DFT results

* transition state of the gas-phase reaction MoO2Br2 + Si(OOH)(OSiH3)3 → MoO(OOSi(OSiH3)3)(OH)Br2, singlet path; second reactant: a molecular model of a hydroperoxide; surface modeled: silica: ωB97X-D3(BJ) (remark: another of the model's groups binds in the highest saddle, which may lie too low) bond-breaking H···O distance 1.27 angstrom, Mayer bond order (MBO) of the H–O bond being broken 0.41, r(Mo–O) for the bond being formed 2.29 angstrom, MBO of the forming Mo–O bond 0.43, r(H–O) for the bond being formed 1.17 angstrom, MBO of the forming H–O bond 0.53
* pre-reactive complex of MoOF4 and SiH3OH leading to Mo(OSiH3)(OH)F4 in the gas phase, singlet; second reactant: a molecular model of a lone silanol, in its smallest model; surface modeled: silica: ωB97X-D3(BJ) interatomic distance R(H-O) for the bond cleaved during the reaction 0.96 angstrom, Mayer bond order of the H–O bond broken in the reaction 0.93, d(Mo–O) for the bond formed by the reaction 2.36 angstrom, MBO(Mo–O) for the bond formed during the reaction 0.24, d(H–O) for the bond formed by the reaction 4.50 angstrom, MBO(H–O) for the bond formed during the reaction 0.00